1. pristine Ru(0001), reaction Ru(chd)(CO)3 → Ru(chd)(CO)2* + CO* (Ru(chd)(CO)3 = tricarbonyl(1,3-cyclohexadiene)ruthenium) at a full inhibitor layer of (dimethylamino)trimethylsilane (bound by SiMe3(NMe2) → SiC5H14N* + ½ H2; 1.9 per nm²), 1.57 nm² cell, gas at 10 Pa: transition-state theory on optB88-vdW//r2SCAN+rVV10 (remark: not checked against measurements; from a constrained structure, not a true saddle; the inhibitors move aside, over an unknown barrier; the rate leaves out the wait in a deeper state, so may be far too fast; the top may be a constrained point on the way into the layer; with estimated vibrations) Arrhenius activation energy referenced to the adsorbed state at 250 °C 0.05 eV, log10 of the rate constant from the adsorbed state in s⁻¹ at 250 °C 11.5, log k_b (base 10, backward reaction, s⁻¹) at 250 °C -5.1, decadic logarithm of the reaction probability per incident molecule at 250 °C -1.8
2. clean TiN(100), reaction [C5H7O2]* + Mo(C6H6)2 → [C5H7O2]Mo(C6H6)* + C6H6 at a full inhibitor layer of acetylacetone (enol) (bound by Hacac → C5H7O2* + ½ H2; 3.4 per nm²), 1.78 nm² cell, gas at 10 Pa: transition-state theory on optB88-vdW//r2SCAN+rVV10 (remark: not checked against measurements; a higher saddle may lie on the way; a spectator ligand has slipped on or left its metal; an unconfirmed saddle; its electronic state is in doubt; with estimated vibrations) Arrhenius activation energy referenced to the adsorbed state at 250 °C 3.90 eV, log10 of the rate constant from the adsorbed state in s⁻¹ at 250 °C -24.9
3. amorphous Si3N4 with 4.3 F and 4.3 NH per nm², reaction N-H* + Hf(NMe2)4 → N-Hf(NMe2)3* + HNMe2 (Hf(NMe2)4 = tetrakis(dimethylamido)hafnium), 1.16 nm² cell, gas at 10 Pa: transition-state theory on ωB97M-V//r2SCAN+rVV10 (remark: r2SCAN+rVV10 missed its lab check on sticking probabilities; crowded by its periodic images; its edge-sharing tetrahedra may be unusually reactive; one patch of a glass that a learned potential made; the slab has a lower form; with estimated vibrations) Arrhenius activation energy referenced to the adsorbed state at 250 °C 0.59 eV, log10 of the rate constant from the adsorbed state in s⁻¹ at 250 °C 6.3, log k_b (base 10, backward reaction, s⁻¹) at 250 °C 1.8, decadic logarithm of the reaction probability per incident molecule at 250 °C -2.3
4. amorphous SiO2 functionalized with 4.1 Si-CH3 groups per square nanometer, reaction HfCp(NMe2)3 → Hf(C5H5)(NMe2)2* + NMe2* (opening one of the surface's Si-O bonds; HfCp(NMe2)3 = (cyclopentadienyl)tris(dimethylamido)hafnium), 1.45 nm² cell, gas at 10 Pa: transition-state theory on ωB97M-V//r2SCAN+rVV10 (remark: r2SCAN+rVV10 missed its lab check on sticking probabilities; an unconfirmed saddle; may include the release of crowding strain; one patch of a glass that a learned potential made; the slab may have a lower form; with estimated vibrations) Arrhenius activation energy referenced to the adsorbed state at 250 °C 1.00 eV, log10 of the rate constant from the adsorbed state in s⁻¹ at 250 °C 2.4, log k_b (base 10, backward reaction, s⁻¹) at 250 °C 5.7, log10 of the forward rate per site in s⁻¹ at 250 °C, ignoring the reverse reaction -5.1
5. pristine W(110), reaction HfCl4 → HfCl3* + Cl* at a full inhibitor layer of butanethiol (bound by BuSH → C4H9* + S* + ½ H2; 2.7 per nm²), 1.48 nm² cell, gas at 10 Pa: transition-state theory on r2SCAN+rVV10 (remark: not checked against measurements; from a constrained structure, not a true saddle; the inhibitors move aside, over an unknown barrier; the top may be a constrained point on the way into the layer; with estimated vibrations) Arrhenius activation energy referenced to the adsorbed state at 250 °C 0.26 eV, lg(A/s⁻¹) for the forward reaction of the adsorbed reactant, T = 250 °C 11.8, log10 of the rate constant from the adsorbed state in s⁻¹ at 250 °C 9.2, log k_b (base 10, backward reaction, s⁻¹) at 250 °C 8.7, log10 of the forward rate per site in s⁻¹ at 250 °C, ignoring the reverse reaction 1.5